First-principles data

Calculations on Rh₅SiGe₂ in Pmc2₁, #26 with MACE-MPA-0 (machine-learned potential) yield a bulk elastic modulus of 198 GPa. With r²SCAN, we obtain for neutral As on the Sb site (next to 4 In) in AlInAsSb in P3m1, #156 (32-atom cell, from the pure elements) a formation energy E_f of -0.51 eV. With PBEsol+DMFT, we obtain for Ni₆Pd₂N in Fm-3m, #225 a theoretical Eg of 0.00 eV. Calculations on Ru substituting for Ti in perovskite YTiO3 in Pnma (1 in 8) with r²SCAN+D3(BJ)-ATM yield a net spin magnetic moment per cell of 6 μB and a maximum atom-resolved spin moment of 0.692 μB. With mTASK, we obtain for substitutional Sn on the As site (6-fold site) in CdSr₂As₂ in Cmc2₁, #36 (1 in 12) a theoretical maximum bandgap in the neighbourhood of the Fermi energy of 0.834 eV and a theoretical electronic gap between occupied and empty levels of 0.695 eV. With GGA-PBEsol, we obtain for the (001) Sc₂As surface in P4/nmm, #129 (22.3 Å film) an electron work function of 2.69 eV. Calculations on InAlN2 in Pna21 with PET-OMAD-S (machine-learned potential) yield a heat of formation of -0.75 eV atom⁻¹. Calculations on the (11-20) MgCa₅ surface in P-6m2, #187 (7.6 Å film) with r²SCAN+D3(BJ)-ATM (remark: doubtful) yield a D(E) averaged from about 0.2 eV below to about 0.2 eV above EF of 1.080 states/eV per atom. With r²SCAN+D3(BJ), we obtain for a neutral Se-site vacancy in SnTaS₃Se in P3m1, #156 (24-atom cell) a D(E) averaged from about 0.4 eV below to about 0.4 eV above EF of 0.225 states/eV per atom. With SevenNet-0 (machine-learned potential), we obtain for the (110) CuAg₄ surface in I4/m, #87 (13.4 Å film) a specific surface energy of 0.92 J m-2. With vdW-DF2, we obtain for substitutional Ga on the B site in Rb₃BAs₂ in C2/c, #15 (25% Ga) a theoretical maximum bandgap in the neighbourhood of the Fermi energy of 0.955 eV and a theoretical electronic gap between occupied and empty levels of 0.955 eV. With r²SCAN+rVV10, we obtain for the (11-20) PbGaIO₆ surface in P312, #149 (7.8 Å film) a CBM depth below vacuum of 5.18 eV. Calculations on Zn substituting for Mg in Mg3Co4Si4 in I-43m (1 in 12) with MACE-MPA-0 (machine-learned potential) yield a substitution energy of 0.71 eV. Calculations on Sb substituting for Be in BeO in P42/mnm (1 in 32) with r²SCAN+D3(BJ)-ATM yield a net spin magnetic moment per cell of 1 μB and a maximum atom-resolved spin moment of 0.155 μB. Calculations on the (11-20) Al₃In₂P₅ surface in R3m, #160 (8.0 Å film) with HSEsol yield a CBM depth below vacuum of 3.96 eV. Calculations on Ni₃Y₂B₆ in Cmmm, #65 with r²SCAN yield a mean atomic volume of 10.5 Å³ per atom. Calculations on substitutional Sb on the Sn site in SnPb₄Se₅ in R-3m, #166 (1 in 4) with HSE yield a theoretical maximum bandgap in the neighbourhood of the Fermi energy of 0.302 eV and a theoretical electronic gap between occupied and empty levels of 0.000 eV. With HSE, we obtain for ZnCa₂SrO₄ in Cmcm, #63 a theoretical maximum bandgap in the neighbourhood of the Fermi energy of 4.633 eV and a theoretical electronic gap between occupied and empty levels of 4.633 eV. Calculations on the (11-20) Zr₃N₂ surface in R3m, #160 (8.0 Å film) with HISS yield a D(E) averaged from about 0.2 eV below to about 0.2 eV above EF of 0.405 states/eV per atom. With HSE, we obtain for SnGe₃ in P-1, #2 a D(E) averaged from about 0.4 eV below to about 0.4 eV above EF of 0.037 states/eV per atom. Calculations on substitutional Sn on the Nb site (site 1 of 2) in Nb₃CoS₆ in P6₃22, #182 (1 in 12) with r²SCAN+SOC (remark: doubtful: it includes the strain energy of another functional's geometry) yield a substitution energy of 5.19 eV. Calculations on the (010) NiVGe surface in P2₁/m, #11 (12.1 Å film) with N12 yield a theoretical Eg of 0.00 eV. With r²SCAN+SOC, we obtain for substitutional Hg on the Ga site (next to 3 N and 1 P) in Al₅Ga₃N₄P₄ in Pm, #6 (1 in 6) a substitution energy of 1.74 eV. With HSE, we obtain for the (10-11) Cr₆Ta₇ surface in R-3m, #166 (12.6 Å film) a D(E) averaged from about 0.2 eV below to about 0.2 eV above EF of 0.607 states/eV per atom.